First-principles data

When a slab cut parallel to the (001) plane of PtPd8Sn2 (around 12 Å in thickness, indices relative to the ordered structure's axes, outermost Pd exchanged for Cu) is calculated with r²SCAN (remark: doubtful), the DOS near EF (about ±0.2 eV) is 0.568 states/eV per atom.

We ran HSE on N substituting for C (next to 3 Si and 1 W) in WSi5C6 in P2 (on 1 of 12 sublattice sites) and found that its substitution energy E_sub is -0.5 eV.

When a (110) slab of RbBaHgBi in F-43m (11.9 Å slab) is calculated with SCAN (remark: doubtful: it includes the strain energy of another functional's geometry), the surface energy σ is 0.3 J m-2.

We ran optPBE-vdW on Cs2PbSn2Te4 in C2/m (remark: doubtful: it includes the strain energy of another functional's geometry) and found that its E_f is -0.7 eV per atom.

When a neutral S vacancy defect (site 1 of 2) in Zr6B2CS3 in P-1 (36-atom supercell, referenced to the pure elements) is calculated with GGA-PBEsol, the energy of formation is 3.6 eV.

We ran r2SCAN+SOC on Sc4Au3In in R-3m and found that its DOS near EF (about ±0.2 eV) is 0.656 states/eV per atom.

When a neutral Te vacancy defect (site 1 of 4) in Cd6SSeTe4 in P3m1 (36-atom supercell) is calculated with r²SCAN, the mean outward relaxation of the nearest neighbours around the defect is -0.421 Å and the maximum host-atom displacement is 0.897 Å.

We ran rev-vdW-DF2 on the (001) surface of Ag2In in Pnma (13.2 Å film) (remark: doubtful: it includes the strain energy of another functional's geometry) and found that its surface energy σ is 0.9 J m-2.

We ran r²SCAN on Tl2RuCl2Br4 in C2/m and found that its E_f is -0.9 eV per atom.

When a (110) slab of Sr3Mg2 in P4/mmm (11.8 Å slab) is calculated with HISS, the work function φ is 2.8 eV.

When Ga6Sn in P4/nbm is calculated with PET-MAD-S 1.6 (machine-learned potential) (remark: doubtful: it relaxed to a cell whose proportions differ from the given one's by over 8%), the E_f is 0.1 eV per atom.

When a (101) slab of Sc3Ru2Al in P4/mmm (6.1 Å slab) is calculated with r2SCAN+SOC (remark: doubtful), the DOS near EF (about ±0.2 eV) is 0.763 states/eV per atom.

When a (110) slab of Na3BrI2 in I4/mmm (12.6 Å slab) is calculated with HSE, the calculated band gap is 4.8 eV.

We ran r²SCAN on a (010) slab of HfCoSi in Pnma (9.5 Å slab) and found that its work function φ is 4.4 eV.

We ran r²SCAN on Au substituting for Rh in MnRhSi in Pnma (on 1 of 8 sublattice sites) and found that its DOS near EF (about ±0.4 eV) is 0.368 states/eV per atom, its near-EF spin polarization is -34.57 %, its M_tot per cell is 30.27 Bohr magnetons and its largest single-site spin moment (m_max) is 3.915 Bohr magnetons.

When KCrTe2 in R-3m is calculated with r2SCAN+rVV10, the calculated band gap is 0.4 eV.

We ran r²SCAN on LaAu5 in P6/mmm and found that its lattice parameter a is 5.581 Å and its unit-cell parameter c is 4.692 Å.

When Ge substituting for Ga (site 2 of 2) in InGa2P3 in P-4m2 (on 1 of 16 sublattice sites) is calculated with HSE, the calculated width of the largest electronic gap close to EF is 1.310 eV and the calculated occupied-unoccupied gap is 0.000 eV.

When Ge substituting for Ni in ZrNi2Si2 in I4/mmm (on 1 of 10 sublattice sites) is calculated with GGA-PBEsol, the DOS near EF (about ±0.4 eV) is 0.451 states/eV per atom.

When a sheet of ScBi2SbSe6 in Cm (2 layers) is calculated with r²SCAN, the calculated lowest direct band-gap energy E_dir is 1.087 eV.

We ran GGA-PBEsol on a neutral O vacancy defect (site 1 of 3) in BaSnNb2O8 in P-1 (36-atom supercell, referenced to the pure elements) and found that its energy of formation is 4.1 eV.

When MgC5P2H16O9Cl2 in P-1 is calculated with HSE06+D3(BJ), the calculated width of the largest electronic gap close to EF is 6.282 eV and the calculated occupied-unoccupied gap is 6.282 eV.

We ran HSE06+D3(BJ) on a two-dimensional structure of TaPt2S2Se4 in Cm (1-layer-thick film) (remark: doubtful) and found that its DOS near EF (about ±0.2 eV) is 0.305 states/eV per atom.

When Ir2RhAl3 in P4/mmm is calculated with GGA-PBEsol, the DOS near EF (about ±0.4 eV) is 0.300 states/eV per atom.

We ran HISS on the (100) surface of In4GaAs5 in I-4 (19.0 Å film) and found that its CBM depth below vacuum is 3.6 eV.

When Ti substituting for Sc (8-fold site) in Sc5Ge3 in P63/mcm (on 1 of 20 sublattice sites) is calculated with HSE, the DOS near EF (about ±0.4 eV) is 0.456 states/eV per atom.

We ran GGA-PBEsol on a (100) slab of ordered Cd0.8Hg0.2Se0.2Te0.8 in Imm2 (9.1 Å slab) and found that its CBM depth below vacuum is 4.1 eV.

We ran r²SCAN on RuCo6 in R-3 and found that its net spin moment is 1.8 Bohr magnetons per atom.

When Pd substituting for Cu in YCu4Ga8 in C2/m (1 in 8) is calculated with r²SCAN, the lattice parameter a is 10.21 Å, the length of lattice vector b is 8.700 Å, the unit-cell parameter c is 5.242 Å, the average distance from the dopant site to its 10 nearest neighbors is 2.655 Å and the relative change in volume per atom is 0.754 %.

When Ca2Ag3Au5P4 in Pm is calculated with r²SCAN, the DOS near EF (about ±0.4 eV) is 0.171 states/eV per atom.

We ran HSE06@PBE on the (110) surface of zinc-blende AlAs in F-43m (8.0 Å film) and found that its calculated lowest direct band-gap energy E_dir is 2.375 eV. Measurements on bulk AlAs (F-43m) find a smallest direct gap of 2.9 eV (300 K).

When a slab cut parallel to the (10-10) plane of Zr3C2N (thickness ≈ 8 Å, indexed as {211} in the underlying cubic cell) is calculated with WC, the calculated band gap is 0.0 eV.